Computed values

formula & symmetry & case & functional & remark & result \\
\hline
monoclinic HgCd$_2$S$_3$ & Cc & N incorporated on the S sublattice (N$_{S}$), site 4a at 0.37 0.25 0.63, in the growth that favours it most & r2SCAN+rVV10 with HSE06 band edges & - & formation energy (charge +3, Fermi level at VBM) 3.36 eV; formation energy (charge +2, Fermi level at VBM) 3.65 eV; formation energy (charge -1, Fermi level at VBM) 4.78 eV \\
zinc-blende GaAs & F$\bar{4}$3m & S–N defect pair (S$_{As}$–N$_{As}$) & HSE06 & - & total spin moment for q = +1 0 μ_B \\
beta-Cs$_2$SO$_4$ & - & Li interstitial defect (Li$_{i}$) & r2SCAN with HSE06 band edges & further charges may be stable & zero-phonon energy for hole capture at a centre of charge 0 4.93 eV; relaxation energy E$_{rel}$ (hole capture, initial charge 0) 3.58 eV; average phonon energy ⟨ħω⟩ for hole trapping at a defect of charge 0 53 meV; Huang–Rhys factor (lower bound) for hole capture in the 0 charge state 68.2; classical energy barrier for hole capture by multiphonon emission at charge 0 0.13 eV; peak photon energy emitted if hole capture by the 0 charge state is radiative 1.35 eV \\
Al$_x$Y$_{1-x}$B$_2$ (x = 0.75) & P6/mmm & randomly mixed alloy & r2SCAN & - & mixing energy per atom (ΔE$_{mix}$) 56.1 meV per atom; interaction parameter Ω 0.897 eV per shared site; mass density 3.72 g/cm^3; departure of the cell volume from Vegard's law (positive if larger) 2.6 % \\
cubic La$_2$O$_3$ & Ia$\bar{3}$ & native O interstitial (O$_{i}$) & r2SCAN with HSE06 band edges & - & number of unpaired electrons (q = +2) 0.00; number of unpaired electrons (q = +1) 1; number of unpaired electrons (q = 0) 0.00; number of unpaired electrons (q = -2) 0.00 \\
rutile SnO$_2$ & - & vacancy–Nb defect pair (V$_{O}$–Nb$_{Sn}$) & HSE06 & - & (3+/+) CTL above the VBM 2.27 eV; (3+/+) CTL below the CBM 0.57 eV \\
(10$\bar{1}$0)-oriented hexagonal V$_6$Ga$_5$ surface & P6$_3$/mmc & terminated by 2 Ga, with 2 V beneath & r2SCAN & - & E$_{vac}$ − E$_F$ 4.8 eV \\
(10$\bar{1}$1)-oriented hexagonal Mg$_5$Pd$_2$ surface & P6$_3$/mmc & terminated by half a layer of Mg, with Mg and 2 Pd beneath & r2SCAN & - & surface energy 1.0 J m-2 \\
(0001)-oriented rhombohedral Ba$_3$Ta$_2$O$_8$ surface & R$\bar{3}$m & Ba-terminated, with 3 O beneath, from the bulk band edges & r2SCAN & - & electron affinity χ -0.5 eV \\
(10$\bar{1}$0)-oriented hexagonal CsPb(CO$_3$)F surface & P$\bar{6}$m2 & Cs-terminated, with 2 O beneath, from the bulk band edges & r2SCAN & - & electron affinity χ -0.4 eV \\
cubic NaYRuH$_6$ & F$\bar{4}$3m & H vacancy (V$_{H}$), in the growth that favours it most & r2SCAN with HSE06 band edges & - & defect formation energy E^f for a mid-gap Fermi level 0.83 eV \\
orthorhombic ordered MgSe$_{0.75}$S$_{0.25}$ & Pmn2$_1$ & F incorporated on the Se sublattice (F$_{Se}$), site 4b at 0.25 0.33 0.12 & r2SCAN+rVV10 with HSE06 band edges & - & zero-phonon energy for hole capture at a centre of charge 0 2.99 eV; relaxation energy E$_{rel}$ (hole capture, initial charge 0) 0.93 eV; average phonon energy ⟨ħω⟩ for hole trapping at a defect of charge 0 31 meV; Huang–Rhys factor (lower bound) for hole capture in the 0 charge state 30.3; classical energy barrier for hole capture by multiphonon emission at charge 0 1.13 eV; peak photon energy emitted if hole capture by the 0 charge state is radiative 2.06 eV \\
CaCu5-type SrPt$_5$ & - & - & r2SCAN & - & N(E$_F$) with SOC 0.50 per eV per atom \\
WN2 & Fd-3m & N vacancy, in equilibrium with the phases into which the crystal would decompose & r2SCAN with HSE06 band edges & - & formation energy (charge +1, Fermi level at VBM) 1.50 eV; formation energy (charge 0, Fermi level at VBM) 2.87 eV \\
ZnSiSb2 & I-42d & (110) surface, ending in ZnSiSb2 over ZnSiSb2, from the bulk band edges & r2SCAN+rVV10 & - & ionisation energy 4.7 eV \\
trigonal Ag$_2$Cr$_2$TiSe$_6$ & P$\bar{3}$1m & neutral Ag vacancy (V$_{Ag}$), Ag-rich & r2SCAN & - & defect formation enthalpy ΔH$_f$ -0.1 eV \\